First-principles data

Ga4Pt2Zn3 (C2/m) by optB88-vdW => density of states within about 0.2 eV of the Fermi level 0.301 states/eV per atom
Sc3C2 (R-3m), under an applied pressure of 15 GPa by DFT (PBEsol) => density of states within about 0.2 eV of the Fermi level 0.567 states/eV per atom
Pt7Mn (I4/mmm), under uniaxial strain of +0.5% in the [110] direction by N12 => density of states within about 0.2 eV of the Fermi level 1.158 states/eV per atom, spin polarisation near the Fermi level 21.30 %, largest spin moment on one atom 3.569 μB
CuNi2In (I-4m2) by optB86b-vdW+SOC => density of states within about 0.2 eV of the Fermi level 0.583 states/eV per atom
delta-Al3Pd2, under uniaxial strain of -2% in the [1-100] direction by rSCAN => density of states within about 0.2 eV of the Fermi level 0.216 states/eV per atom
Co4Cr (I4/m) by DFT (PBEsol) (remark: doubtful) => density of states within about 0.2 eV of the Fermi level 1.466 states/eV per atom, spin polarisation near the Fermi level -20.97 %, largest spin moment on one atom 1.011 μB
LaBi2 (Cmcm) by DFT-LDA => density of states within about 0.2 eV of the Fermi level 0.537 states/eV per atom
Ni7W (Fm-3m) by optB88-vdW => density of states within about 0.2 eV of the Fermi level 1.136 states/eV per atom, largest spin moment on one atom 0.000 μB
Re2MoSe2Te4 (P3m1) by HSE06 hybrid DFT => density of states within about 0.2 eV of the Fermi level 0.295 states/eV per atom, spin polarisation near the Fermi level 79.65 %, largest spin moment on one atom 1.013 μB
CuZn7 (Fmmm) by optB88-vdW (remark: doubtful: the k-mesh, or the interpolation on it, may be too coarse) => density of states within about 0.2 eV of the Fermi level 0.299 states/eV per atom
InMo2C (P6_3/mmc) by r2SCAN meta-GGA => density of states within about 0.2 eV of the Fermi level 0.610 states/eV per atom
ZrCuAl (Imma) by DFT (PBEsol) => density of states within about 0.2 eV of the Fermi level 0.935 states/eV per atom, spin polarisation near the Fermi level -3.99 %, largest spin moment on one atom 0.394 μB
TaNbN2 (Imm2), +0.8% biaxial strain in the (001) plane by DFT (PBEsol) => density of states within about 0.2 eV of the Fermi level 0.070 states/eV per atom, energy relative to the unstrained cell 3.077 meV/atom, mean in-plane stress, positive in tension 6.044 GPa
Sc4AsS4 (C2/m) by r2SCAN meta-GGA => density of states within about 0.2 eV of the Fermi level 0.260 states/eV per atom, shear modulus (Hill average) 51.44 GPa, Young's modulus (Hill average) 125.3 GPa, Poisson's ratio (Hill average) 0.217, longitudinal speed of sound in a polycrystal 6.418 km/s, transverse speed of sound in a polycrystal 3.856 km/s
Sc3Sn (Pm-3m) by DFT-LDA => density of states within about 0.2 eV of the Fermi level 1.846 states/eV per atom, mean Fermi velocity 1.989 10⁵ m/s, shear modulus (Hill average) 37.98 GPa, Young's modulus (Hill average) 97.60 GPa, elastic constant C11 110.3 GPa, elastic constant C12 58.26 GPa
Cd2ZnCo2La4 (Pm), (001) biaxial strain, ε = -3% by DFT (PBEsol) => density of states within about 0.2 eV of the Fermi level 0.794 states/eV per atom, energy relative to the unstrained cell 9.543 meV/atom, mean in-plane stress, positive in tension -2.059 GPa